First-principles data

Compound & Theory & Remark & Mean Born charge (Hf) [e] & Mean Born charge (O) [e] & Mean Born charge (Si) [e] & Mean Born charge (Ta) [e] \\
\hline
amorphous Hf89Si6Ta5 oxide & r2SCAN+rVV10 & a learned potential made the glass & 5.02 & -2.45 & 3.70 & 5.60 \\